{"formula": "tin tantalum vanadium sulfide SnTaVS6", "sg": "Cm, no. 8", "case": "sheet, 1 layer", "xc": "MS-B86bl", "computed electronic band gap [eV]": 0.0}
{"formula": "(10-10)-oriented intermetallic BaPd2Au surface", "sg": "R-3m, no. 166", "case": "4.0 Å film", "xc": "PBEsol", "computed electronic band gap [eV]": 0.0}
{"formula": "SrAg2GaGe", "sg": "I4mm", "case": "(100) surface, 4.5 Å film", "xc": "r²SCAN", "mean density of states in a window of roughly ±0.2 eV centred on E_F [states/eV per atom]": 0.455}
{"formula": "Pd3PtSe8", "sg": "R-3", "xc": "LDA", "remark": "doubtful: it includes the strain energy of another functional's geometry", "mixing energy relative to PdSe2 and PtSe2 in the Pbca structure [meV atom⁻¹]": -2.376}
{"formula": "strontium tungsten oxide Sr2WO5", "sg": "C2, no. 5", "xc": "LAK", "remark": "doubtful", "reciprocal of the direction-averaged inverse hole effective mass [m0]": 3.118}
{"formula": "(100)-oriented Ru2YCP surface", "sg": "Cmcm, no. 63", "case": "5.6 Å film", "xc": "SOGGA", "remark": "doubtful: it includes the strain energy of another functional's geometry", "surface energy γ [J/m2]": 2.4}
{"formula": "Cu2HgSnS4", "sg": "Pmn21", "case": "(010) surface, 13.4 Å film", "xc": "r2SCAN+SOC", "remark": "doubtful: it includes the strain energy of another functional's geometry", "surface energy γ [J/m2]": 0.5}
{"formula": "magnesium manganese fluoride MgMn2F6", "sg": "R-3, no. 148", "case": "(0001) surface plane, 15.2 Å film", "xc": "PBEsol", "remark": "doubtful: the cell's symmetry or starting geometry may have kept it from a lower structure", "E_vac − E_VBM [eV]": 6.3}